DFT results

Compound & Symmetry & Case & Theory & Remark & E$_{form}$ [eV] \\
\hline
Mg$_{2}$Ge$_{3}$O$_{8}$ & P6$_{3}$mc, No. 186 & neutral O vacancy defect (next to 3 Ge and 1 Mg), 26-atom cell, from the pure elements & BLYP & doubtful: it includes the strain energy of another functional's geometry & 5.0 \\
RuPt & P4/nmm, No. 129 & neutral Ru vacancy defect, 36-atom cell, Ru-rich & r2SCAN meta-GGA & doubtful & 2.2 \\
EuHgSnS4 & Ama2 & neutral Eu vacancy, 28-atom cell, from the pure elements & SevenNet-l3i5 (machine-learned potential) & - & 5.3 \\
CrPd$_{5}$Te & P4/mmm, No. 123 & neutral Te vacancy defect, 28-atom cell, from the pure elements & DFT (PBEsol) & not the ground state & 2.7 \\